DFT results

According to DFT-PBEsol, a neutral fluorine vacancy (site 5 of 6) in BaVSnF6 [#1] (27-atom cell) has a mean outward shift of the defect site's first shell of neighbours of -0.407 Å and a largest shift of a host atom of 0.663 Å.